First-principles data

* transition state for conversion of Ti(OH)3Br and H2O into Ti(OH)4 and HBr by homogeneous vapor-phase protonolysis, singlet-state reaction: ωB97X-D3(BJ) H-Br distance (forming bond) 1.61 Å, MBO of the forming H–Br bond 0.66